{"compound": "hydrogen-covered Si0.75Ge0.25 (001) surface with 2×1 periodicity, apart from the reaction site, with in-plane lattice constrained to silicon (ε = −1.0%)", "system": "reaction Si2H6(g) → SiH3* + SiH3* (dissociative adsorption; SiH3 goes to the Si atom and SiH3 to the Ge atom) at the two atoms of one dimer (bare Si and bare Ge), 2.36 nm² surface cell", "method": "HSE06-D3(BJ)//r²SCAN+rVV10", "remark": "not checked against measurements; one random arrangement of the alloy", "adsorption energy before reaction (negative if bound) [eV]": -0.66, "reaction energy (from the separated reactants to the product) [eV]": -2.59}